Compound & Space group & Method & Magnetic moment [μ_B/atom] \\
\hline
La$_{3}$CrSe$_{6}$ & Pnnm & r²SCAN+rVV10 & 0.30 \\